Computed values

Calculations on neutral interstitial Nb in rhombohedral Rb3NbSe3Te (R3m, no. 160) (32-atom cell) with r2SCAN meta-GGA yield a total magnetization of the cell of 1 μB and a largest on-site spin moment of 0.985 μB. With r²SCAN+rVV10, we obtain for a Zn dopant on a Cu site in triclinic Rb2CuTaSe4 (P-1, no. 2) (1 in 4) a total magnetization of the cell of 1 μB and a largest on-site spin moment of 0.224 μB. Calculations on neutral Cu on the Fe site in orthorhombic Cu2FeSiSe4 (Fmm2, no. 42) (32-atom cell) with r2SCAN meta-GGA (remark: doubtful: the moment doesn't fit the electron count, so bands are partly filled on this k-mesh) yield a total magnetization of the cell of 3.296 μB and a largest on-site spin moment of 3.371 μB. With DFT (PBEsol), we obtain for Ge substituting for Ga in GaAl2BN4 (I-4) (1 in 5) (remark: doubtful) a total magnetization of the cell of 0.327 μB and a largest on-site spin moment of 0.004 μB.